First-principles data

Within r²SCAN ΔSCF on r²SCAN+rVV10 geometries, a surface Rh atom (bonded to 9 Rh, and to Cl of the adsorbate; level with the adsorbate-free surface's top heavy atom; one of 6 alike) beside reacted Si2Cl6 (split into 2 × Cl2Si (on Rh) and 2 × Cl (on Rh)) on uncovered (111) face of rhodium (adsorbate coverage of 1.01 per nm²) (remark: its lab check passed, but had no case like this; other products may be lower) is found to have a Rh 3d5/2 core-electron binding energy (CEBE) from E_F on a scale anchored to one measured line of 306.86 eV, a rhodium 3d5/2 core-electron binding energy shift (ΔCEBE) from the same level in the substrate of -0.36 eV, a Rh 3d5/2 initial-state shift vs. the substrate line of -0.41 eV and a relaxation contribution to the Rh 3d5/2 chemical shift with respect to the substrate peak of 0.05 eV.